Computed values

YAl4BN6 (P3m1, trigonal), at 3 GPa / PET-OMat-S (machine-learned potential) / V/N: 10.8 A^3/atom
NiAg (R-3m, rhombohedral), on the lattice of NiCu / PBE (remark: doubtful) / average DOS within approximately ±0.2 eV of the Fermi level: 0.764 states/eV per atom / DOS spin polarization near EF: -18.22 %
CoAgZn2 (P4/mmm, tetragonal), +1% biaxial strain in the (001) plane, other dimensions held / WC (remark: doubtful) / average DOS within approximately ±0.2 eV of the Fermi level: 0.512 states/eV per atom
zinc blende GaN, at 6 GPa / PBEsol / unit-cell parameter a: 4.452 angstrom / crystal density: 6.302 g/cc / mean nearest-neighbour distance: 1.928 angstrom / min. Ga–1NN distance: 1.928 angstrom / maximum first-shell Ga–neighbour separation r_max: 1.928 angstrom / volume strain εV: -2.934 % [expt.: GaN (cubic, F-43m) at ambient pressure: a = 4.5 Å; GaN (zincblende, F-43m) at ambient pressure: density = 6.095 g/cm³]
MoC2 (P6_222, hexagonal) / PET-MAD-S 1.6 (machine-learned potential) / lowest zone-center optical phonon frequency (negative if imaginary): -648.5 1/cm
Mg2SSe (P3m1) / PBEsol / V/N: 24.3 A^3/atom
Li4GeO4 (P-1, triclinic) / PBEsol / unit-cell parameter a: 5.135 angstrom / unit cell dimension b: 5.162 angstrom / c-axis length: 7.624 angstrom / crystal density: 3.092 g/cc / mean nearest-neighbour distance: 1.849 angstrom / min. Ge–1NN distance: 1.748 angstrom
GaB2Al3Sb6 (P31m) / PBEsol+D3(BJ) (remark: doubtful: it includes the strain energy of another functional's geometry) / formation energy per atom: 0.21 eV atom⁻¹
beta-InGaO3, -3% biaxial strain in the (001) plane / PBEsol / maximum first-shell O–neighbour separation r_max: 1.864 angstrom / strain perpendicular to the (001) plane: 2.390 %
Sn2SeTe (R-3m, rhombohedral), +4.5% uniaxial strain along [1-100] / PBE / unit-cell parameter a: 4.550 angstrom / c-axis length: 42.33 angstrom / crystal density: 5.994 g/cc / mean nearest-neighbour distance: 3.099 angstrom / min. Sn–1NN distance: 3.039 angstrom / maximum first-shell Sn–neighbour separation r_max: 3.219 angstrom
LuYAl2O6 (R32) / PBE / electron effective mass: 1.47 m_e
B2NP (P-6m2, hexagonal), at 1 GPa / PBE+D3(BJ) / lowest zone-center optical phonon frequency (negative if imaginary): -249.8 1/cm